We ran PBEsol on ordered Cs$_{0.5}$Rb$_{0.5}$BaI$_{3}$ [No. 31] and found that its average distance between Rb and its 8 nearest neighbours is 3.820 angstrom.